DFT results

monoclinic hafnium oxide in #14, lithium interstitial complexed with a magnesium substitutional on hafnium, charge -1, atom: Mg with 6 O at 2.01 to 2.31 Å and 1 Li at 2.30 Å, part of the defect by r2SCAN ΔSCF (remark: such values missed their lab check, which had only other elements; the frozen core may make Mg's shifts 10 to 20% too large) -> Mg 2p core-level binding energy shift relative to substitutional Mg on the Hf site in charge state -2 0.14 eV, Mg 2p initial-state CLS vs. Mg_Hf (q = -2) 0.27 eV, core-hole screening contribution to the Mg 2p binding-energy shift with respect to substitutional Mg_Hf with charge -2 -0.13 eV
zinc blende indium phosphide in #216, selenium substitutional on phosphorus complexed with a magnesium substitutional on indium, charge 0, atom: Mg with 3 P at 2.49 Å and 1 Se at 2.63 Å, part of the defect by HSE06 ΔSCF on r2SCAN geometries (remark: such values missed their lab check, which had only other elements; one k-point can split like atoms by about 0.3 eV; the frozen core may make Mg's shifts 10 to 20% too large) -> Mg 2p core-level binding energy shift relative to substitutional Mg on the In site in charge state -1 0.61 eV
MgO in Fm-3m, B on Mg's site next to B on Mg's site, charge 0, atom: Mg with 6 O at 1.97 to 2.13 Å and 1 B at 2.48 Å, 2.5 Å from the defect by PBEsol ΔSCF on r2SCAN geometries (remark: such values missed their lab check, which had only other elements; the frozen core may make Mg's shifts 10 to 20% too large) -> ΔBE(Mg 2p) vs. defect-free bulk -0.22 eV
c-boron nitride, silicon substitutional on boron complexed with a magnesium substitutional on boron, charge 0, atom: Mg with 4 N at 1.80 to 1.85 Å, part of the defect by HSE06 ΔSCF on r2SCAN geometries (remark: such values missed their lab check, which had only other elements; the frozen core may make Mg's shifts 10 to 20% too large) -> Mg 2p core-level binding energy shift relative to substitutional Mg on the B site in charge state -1 0.84 eV
C in Fd-3m, As on C's site next to Mg on C's site, charge +1, atom: Mg with 9 C at 1.84 to 2.11 Å and 1 As at 2.21 Å, part of the defect by r2SCAN ΔSCF (remark: such values missed their lab check, which had only other elements; one k-point can split like atoms by about 0.3 eV; the frozen core may make Mg's shifts 10 to 20% too large) -> Mg 2p core-level binding energy shift relative to substitutional Mg on the C site in charge state -2 5.93 eV, Mg 2p initial-state CLS vs. Mg_C (q = -2) 5.85 eV, core-hole screening contribution to the Mg 2p binding-energy shift with respect to substitutional Mg_C with charge -2 0.08 eV
4H-SiC in P63mc, Mg on Si's site next to a vacancy of C, 4H polytype, charge -2, on the C site with 4 Si at 1.88 to 1.90 Å and the Si site with 4 C at 1.88 to 1.89 Å, atom: Mg with 3 C at 2.10 to 2.16 Å, part of the defect by PBEsol ΔSCF on r2SCAN geometries (remark: such values missed their lab check, which had only other elements; the frozen core may make Mg's shifts 10 to 20% too large) -> Mg 2p core-level binding energy shift relative to substitutional Mg on the Si site in charge state -2 0.85 eV
monoclinic zirconia in #14, scandium substitutional on zirconium complexed with a magnesium substitutional on zirconium, charge -1, atom: Mg with 7 O at 2.04 to 2.32 Å, part of the defect by HSE06 ΔSCF on r2SCAN geometries (remark: such values missed their lab check, which had only other elements; the frozen core may make Mg's shifts 10 to 20% too large) -> Mg 2p core-level binding energy shift relative to substitutional Mg on the Zr site in charge state -2 0.36 eV